Computed values

At the r2SCAN level, WRh6Pt2 (space group C2/m) shows an interband ε2 (3 eV) of 22 and an interband ε2 (5 eV) of 5.4.